crystal & system & theory & remark & result \\
\hline
gaseous Mo(iPrCp)H⁻ & sextet, anion of: hydrido(isopropylcyclopentadienyl)molybdenum & ωB97M-V//ωB97X-D3(BJ) & a ground state's spin is unsure & sextet-to-doublet electronic energy change 0.14 eV; quartet-state electronic energy with respect to the sextet state 0.38 eV \\
gaseous WCp(CO) & name: carbonyl(cyclopentadienyl)tungsten & PBE0-D3(BJ)//ωB97X-D3(BJ) & a ground state's spin is unsure & sextet-to-doublet electronic energy change 0.08 eV; quartet-state electronic energy with respect to the sextet state 0.31 eV \\
gaseous ReF2 & name: rhenium difluoride & ωB97M-V//ωB97X-D3(BJ) & the doublet is spin-contaminated, so the true gap may differ much & sextet-to-doublet electronic energy change 0.49 eV \\
gaseous MoMe(CO) & name: carbonyl(methyl)molybdenum & ωB97M-V//ωB97X-D3(BJ) & the doublet is spin-contaminated, so the true gap may differ much & sextet-to-doublet electronic energy change 0.63 eV \\
gaseous MoCl2(PMe3)⁻ & sextet, anion of: dichloro(trimethylphosphine)molybdenum & B2GP-PLYP-D3(BJ)//ωB97X-D3(BJ) & the doublet is spin-contaminated, so the true gap may differ much; a ground state's spin is unsure & sextet-to-doublet electronic energy change 0.26 eV \\
gaseous MoF2⁻ & sextet, anion of: molybdenum difluoride & ωB97M-V//ωB97X-D3(BJ) & the doublet is spin-contaminated, so the true gap may differ much; a ground state's spin is unsure & sextet-to-doublet electronic energy change 0.53 eV \\
gaseous CoCl2(NH2)⁺ & sextet, cation of: amidodichlorocobalt & ωB97M-V//ωB97X-D3(BJ) & the doublet is spin-contaminated, so the true gap may differ much & sextet-to-doublet electronic energy change 0.32 eV \\